DFT results

Crystal & Space group & Case & measured & Functional & Remark & Result \\
\hline
CaCu$_{2}$O$_{3}$ & Cmmm & temperature: 300, mass of: Ca, mass: 87.6 & - & Boltzmann equation in r2SCAN+U, with Ca's mass set to 87.6 & without scattering by spins & lattice thermal conductivity along the b axis at room temperature (BTE, r2SCAN+U) with the atomic mass of one element modified 4.74 W/m-K; c-axis lattice thermal conductivity at room temperature from the Boltzmann transport equation in r2SCAN+U with the atomic mass of one element modified 3.92 W/m-K \\
pavonite (AgBi$_{3}$S$_{5}$) & - & - & density 6.79 g/cm³ (pavonite, X-ray density from cell) & r2SCAN+rVV10 & - & mass per unit volume 6.76 g cm⁻³; formation energy ΔE$_{cp}$ relative to the most competing phases -2 meV atom⁻¹; cohesive energy 3.31 eV atom⁻¹ \\
La$_{3}$Cu$_{2}$ & I4/mmm & - & - & r2SCAN & - & B$_{0}$ 41 GPa \\
ScHf$_{3}$(11$\bar{2}$2) surface & P6$_{3}$/mmc & - & - & r2SCAN & - & work function 3.27 eV \\
In$_{5}$PbSb$_{3}$Te & P1 & temperature: 300, mass of: Pb, mass: 118.7 & - & Boltzmann equation in r2SCAN+rVV10, with Pb's mass set to 118.7 & without scattering by electrons; metallic, and in good metals electrons carry most of the heat; the lattice part leaves out scattering by electrons, so may be too high & r2SCAN lattice thermal conductivity κ$_{lat}$ in the b direction at room temperature from the Boltzmann transport equation with one element's mass altered 3.65 W/m-K; r²SCAN Boltzmann transport lattice thermal conductivity κ$_{lat}$ along c at room temperature with an artificial mass for one element 3.75 W/m-K \\
Ba$_{2}$Ge$_{3}$O$_{8}$ & C2/m & - & - & r2SCANh & - & net magnetization 0.00 μB per atom \\
B2 ScAl & Pm-3m & (211) surface & - & r2SCAN+rVV10 & - & work function 3.52 eV \\
Ba3Y2O6 & I4/mmm & - & - & r2SCAN0 & - & computed electronic band gap 4.91 eV \\
KCu4As2 & R-3m & - & - & r2SCAN+rVV10 & - & E$_{f}$ -0.22 eV atom⁻¹ \\
Mn$_{14}$FeGa(110) surface & Cmmm & - & - & r2SCAN & - & surface formation energy 1.69 J/m^2 \\
CaZn$_{5}$(30$\bar{3}$1) surface & P6/mmm & - & - & r2SCAN & - & surface formation energy 1.06 J/m^2 \\
inverse spinel diiron nickel tetraoxide & Imma & temperature: 300 & - & Boltzmann equation in the hybrid HSE06 & - & average phonon broadening relative to mode frequency at room temperature from the BTE with the HSE06 hybrid functional 1.39 %; proportion of lattice thermal conductivity due to interband phonon tunnelling at room temperature (Boltzmann transport, HSE06) 1.80 % \\